| compound | symmetry | system | method | result | measured |
|---|---|---|---|---|---|
| TeZr2 | P-3m1, No. 164 | - | GGA-PBEsol | volume 23.8 Å^3/atom | - |
| AuCs3K2Sb2 | R-3m, No. 166 | - | r2SCAN+D4 | hole effective mass (harmonic mean over directions) 0.987 mₑ | - |
| As2Ir2Rb | I4/mmm, No. 139 | - | HSE | softest optical mode frequency at q = 0 (negative if unstable) 68.05 1/cm | - |
| Ca6ZrS8 | Fm-3m | - | HISS+SOC | computed direct gap E_g,dir 3.512 eV | - |
| Ni2Te | Cmcm | +0.5% biaxial strain in the (010) plane | r2SCAN+rVV10 | volume 17.3 Å^3/atom | - |
| Al8Ge | I4/mmm, No. 139 | - | PBEsol+D3(BJ) | DOS within ~0.2 eV of E_F 0.402 states/eV per atom | - |
| TiAl3-type InPd3 | I4/mmm, No. 139 | - | HSE | computed E_gap 0.00 eV | - |
| AsGa2InN2 | Imm2, No. 44 | - | MS-PBEl | DOS within ~0.2 eV of E_F 0.139 states/eV per atom | - |
| WZn7 | Fm-3m, No. 225 | - | r²SCAN | volume 14.2 Å^3/atom | - |
| CuGeRh2 | Fm-3m, No. 225 | - | DFT-LDA | DOS within ~0.2 eV of E_F 0.388 states/eV per atom; avg. Fermi velocity v_F 5.157 10⁵ m/s | - |
| BeS (beryllium sulfide) | P4_2/mnm, No. 136 | - | HSE | computed E_gap 4.29 eV | BeS (F-43m): band gap 5.5 eV |
| SnPbSeTe | C2 | - | B3LYP | volume 34.9 Å^3/atom | - |